First-principles data

DFT-r2SCAN run on CrV10 (space group C2/m, #12) finished: mean distance from the Cr site to its 8 nearest neighbours = 2.536 Å
DFT-r2SCAN run on CrMo2Mn6Si3 (space group C2/m) finished: mean distance from the Cr site to its 8 nearest neighbours = 2.444 Å